First-principles data

lone W adatom at a square-microfaceted A step on Ru(0001)
functional: transition-state theory on RPBE with PBEsol's prefactor
remark: the same calculation in r2SCAN+rVV10 missed its lab check on barriers; the adatom is metastable, as it's lower once it enters or rearranges the surface; the prefactor is assumed, and may be tenfold off
rate per path of descending the step by exchange (25 °C): 1.3e+06 s⁻¹
rate per path of descending the step by exchange (100 °C): 2.3e+07 s⁻¹
rate per path of descending the step by exchange (250 °C): 6.3e+08 s⁻¹
rate per path of descending the step by exchange (400 °C): 4e+09 s⁻¹

single Mn adatom at a triangular-microfacet step edge (B step) on the (111) face of Cu
functional: transition-state theory on PBEsol with r2SCAN+rVV10's prefactor
remark: the same calculation in r2SCAN+rVV10 missed its lab check on barriers; the prefactor is assumed, and may be tenfold off; only a scale, as the barrier is under 3 kT
rate per path of descending the step by exchange (400 °C): 1e+11 s⁻¹

one adsorbed Rh atom at a B-type step (triangular microfacet) of Rh(111) with an alternating Rh–Ti step edge
functional: transition-state theory on PBEsol
remark: the same calculation in r2SCAN+rVV10 missed its lab check on barriers; the adatom is metastable, as it's lower once it enters or rearranges the surface; the added element's arrangement is assumed; the prefactor is assumed, and may be tenfold off; only a scale, as the barrier is under 3 kT
rate per path of descending the step by exchange (25 °C): 1.4e+12 s⁻¹
rate per path of descending the step by exchange (100 °C): 1.5e+12 s⁻¹
rate per path of descending the step by exchange (250 °C): 1.7e+12 s⁻¹
rate per path of descending the step by exchange (400 °C): 1.8e+12 s⁻¹